Simulation summary

HSE06 ΔSCF on r2SCAN+rVV10 geometries gives a surface O atom (bonded to Si, and to Ta of the adsorbate; level with the adsorbate-free surface's top heavy atom) beside reacted Ta(NMe2)5 (turned into C10H31N5Ta (with H from the slab, on O)) on low-cristobalite SiO2 (101) facet terminated by single silanols at 4.9/nm² (at a coverage of 0.61/nm²) (remark: its lab check passed, but had no case like this; other products may be lower) a core-level O 1s binding energy (from the vacuum level of the adsorbate-free surface, calibrated to one measured line) of 536.31 eV and a core-level O 1s binding-energy shift (relative to the substrate's own line) of -1.64 eV.
PBEsol ΔSCF on r2SCAN+rVV10 geometries predicts that an O atom (bonded to C, and to Hf of the surface; O-C 1.17 Å, O-surface Hf 2.48 Å; one of 2 alike) of intact adsorbed Mo(CO)6 on clean m-HfO2(-111) (at a coverage of 0.76/nm²) (remark: its lab check passed, but had no case like this) has a core-level O 1s binding energy (from the vacuum level of the adsorbate-free surface, calibrated to one measured line) of 538.08 eV and a core-level O 1s binding-energy shift (relative to the substrate's own line) of 2.43 eV.